Within LAK on r²SCAN geometries, an O atom (bonded to 3 Ga at 1.88 to 1.90 Å) in low-density amorphous InGaZnO4 (5.53 g/cm³) (pristine, quenched model 6) (remark: such values missed their lab check; a learned potential made the glass) is found to have a C_Q(¹⁷O) of 4.79 MHz.